Simulation summary

Compound	Functional	Remark	Insulator density [g/cm³]	Gate dielectric optical permittivity ε<sub>opt</sub>
amorphous La<sub>0.7</sub>Be<sub>0.3</sub>O<sub>1.35</sub> gate dielectric on SiGe	DFT (r2SCAN)	a learned potential made the glass; this method failed its lab check	5.687	3.991
amorphous HfO<sub>2</sub> gate dielectric on GaN	DFT (r2SCAN)	a learned potential made the glass	8.912	4.128
amorphous Al0.5Ho0.5O1.29N0.14 on 4H-SiC	DFT (r2SCAN)	a learned potential made the glass	6.058	3.410
amorphous Sc<sub>2</sub>Ti<sub>2</sub>O<sub>7</sub> gate dielectric on Si	DFT (r2SCAN)	a learned potential made the glass; this method failed its lab check	3.441	4.305
amorphous Ga<sub>0.7</sub>Sc<sub>0.3</sub>O<sub>1.5</sub> gate dielectric on GaN	DFT (r2SCAN)	a learned potential made the glass	4.448	3.513
amorphous Hf<sub>x</sub>Si<sub>1−x</sub>O<sub>2</sub> (x = 0.9) gate dielectric on 1L WSe<sub>2</sub>	DFT (r2SCAN)	a learned potential made the glass; this method failed its lab check	8.129	3.819
amorphous Sr0.5Ta0.5O1.07N0.46 on 4H-SiC	DFT (r2SCAN)	a learned potential made the glass	5.936	3.784
amorphous SiSnO<sub>4</sub> gate dielectric on GaN	DFT (r2SCAN)	a learned potential made the glass	3.737	2.690
amorphous Zr<sub>0.8</sub>Sr<sub>0.2</sub>O<sub>1.8</sub> gate dielectric on 1L MoS<sub>2</sub>	DFT (r2SCAN)	a learned potential made the glass; this method failed its lab check	4.972	4.020
amorphous Al<sub>0.5</sub>Si<sub>0.5</sub>O<sub>1.5</sub>N<sub>0.17</sub> gate dielectric on 4H-SiC	DFT (r2SCAN)	a learned potential made the glass	2.473	2.427
amorphous Al<sub>0.5</sub>La<sub>0.5</sub>O<sub>0.91</sub>N<sub>0.39</sub> gate dielectric on GaN	DFT (r2SCAN)	a learned potential made the glass	4.838	4.087
amorphous B<sub>0.9</sub>Al<sub>0.1</sub>O<sub>1.5</sub> gate dielectric on 4H-SiC	DFT (r2SCAN)	a learned potential made the glass	1.621	1.967
amorphous B<sub>0.9</sub>Y<sub>0.1</sub>O<sub>1.5</sub> gate dielectric on GaN	DFT (r2SCAN)	a learned potential made the glass	2.033	2.194
amorphous Al<sub>0.6</sub>Zr<sub>0.4</sub>O<sub>1.7</sub> gate dielectric on 1L MoSe<sub>2</sub>	DFT (r2SCAN)	a learned potential made the glass; this method failed its lab check	4.009	3.429
amorphous Sc<sub>0.7</sub>Zr<sub>0.3</sub>O<sub>1.65</sub> gate dielectric on In<sub>2</sub>AsP	DFT (r2SCAN)	a learned potential made the glass; this method failed its lab check	4.135	4.194
amorphous SiZnO3 on 4H-SiC	DFT (r2SCAN)	a learned potential made the glass	3.373	2.612
amorphous Be0.6Ti0.4O1.4 on 4H-SiC	DFT (r2SCAN)	a learned potential made the glass	2.994	3.833
amorphous La0.6Al0.4O1.5 on SiGe	DFT (r2SCAN)	a learned potential made the glass; this method failed its lab check	5.110	3.589
amorphous Si<sub>0.9</sub>Zn<sub>0.1</sub>O<sub>1.9</sub> gate dielectric on 4H-SiC	DFT (r2SCAN)	a learned potential made the glass	2.321	2.149
amorphous Ga0.9Zr0.1O1.55 on GaN	DFT (r2SCAN)	a learned potential made the glass	5.057	3.526
amorphous Zr<sub>0.6</sub>Al<sub>0.4</sub>O<sub>1.8</sub> gate dielectric on GaN	DFT (r2SCAN)	a learned potential made the glass	4.509	3.832
amorphous Ba0.6Ga0.4O1.2 on 4H-SiC	DFT (r2SCAN)	a learned potential made the glass	5.140	3.321
amorphous Si<sub>0.6</sub>Sc<sub>0.4</sub>O<sub>1.8</sub> gate dielectric on Si<sub>3</sub>Ge	DFT (r2SCAN)	a learned potential made the glass; this method failed its lab check	2.682	2.716
amorphous MgO gate dielectric on SiGe<sub>3</sub>	DFT (r2SCAN)	a learned potential made the glass; this method failed its lab check	2.906	2.899